Simulation summary

According to r²SCAN, a Ga atom (bonded to 4 O; 3.75 Å from the defect) at interstitial H (charge -1; as H on metal; nearest metals Zn at 1.8 Å, In at 1.9 Å, Ga at 2.6 Å, Zn at 2.7 Å and Ga at 3.4 Å) in a-InGaZnO4 at a low density of 5.53 g/cm³ (remark: such values missed their lab check; a learned potential made the glass; usually not the lowest form at this charge) has a gallium-71 quadrupolar coupling C_Q of 12.1 MHz and an electric field gradient asymmetry parameter of 0.18.